{"formula": "hexagonal strontium iodide", "sg": "P-62m", "case": "in the BaI2 lattice", "xc": "DFT (PBEsol)", "min. optical phonon freq. at Γ (imag. as negative) [1/cm]": -25.99, "average electronic part of the relative permittivity": 4.511, "isotropically averaged refractive index n(λ → ∞)": 2.124, "n_e − n_o": -0.025, "experimental value": "SrI2 (Pbca): refractive index = 2.05 (at 435 nm, Eu-doped scintillator, at emission maximum)"}
{"formula": "ZrPdSi", "sg": "Pnma", "xc": "DFT (PBEsol)", "cell volume per atom [Å^3/atom]": 16.1}